Simulation summary

According to an optimally tuned hybrid with spin-orbit coupling, KBaSb in P6_3/mmc, No. 194 has a theoretical energy gap of 1.0 eV.
According to r²SCAN+rVV10, Tl2BeSe4 in I-42m, No. 121 has a heat of formation of -0.3 eV atom⁻¹.
According to HSE06, KAg3Se2 in P-3m1, No. 164 has a theoretical direct band gap of 2.87 eV, a mass per unit volume of 4.54 g/cc and an E_hull (compound itself excluded from the hull) of 6 meV atom⁻¹.
According to r2SCAN, RbCu3Br4 in P2, No. 3 has a net magnetic moment μ of 0.0 μB per atom.